According to r2SCAN+U, Mn$_{2}$ScO$_{5}$ (space group Pbam) has an average net Bader charge per Mn atom of 1.92 e, an average net Bader charge per Sc atom of 2.15 e and an average net Bader charge per O atom of -1.20 e.